DFT results

MgAuF₅ in P1̄, no. 2; r²SCAN; calculated density: 5.50 g/cc; E_compound − E_competing phases: 17 meV/atom; cohesive energy: 3.67 eV atom⁻¹
stannite Cu₂HgSnSe₄ in I4̄2m, no. 121; r²SCAN; calculated density: 6.41 g/cc; E_compound − E_competing phases: -2 meV/atom; cohesive energy: 3.04 eV atom⁻¹; electronic density of states at the Fermi level N(E_F): 0.01 per eV per atom; vs lab value: density 6.47 g/cm³ (tetragonal)
Heusler Fe₂TiGa, compare: mixture; LDA; theoretical E_g (LDA): 0.00 eV
NaAlS2 in Pna21; r²SCAN; volume: 22.9 Å3/atom